With HSE06, we obtain for an Ag atom occupying a Zr lattice site (Ag_Zr) in HZO (#2) (ordered alloy) a closest silver–oxygen distance, charge state -3 of 2.26 angstrom and an off-centre displacement of the Ag atom at charge -3 of 0.10 angstrom.